Simulation summary

antimony(III) selenide (Sb<sub>2</sub>Se<sub>3</sub>) (Pnma, no. 62), +1.5% strain applied along the [010] axis by GLLB-SC -> reciprocal of the direction-averaged inverse hole effective mass 0.471 m₀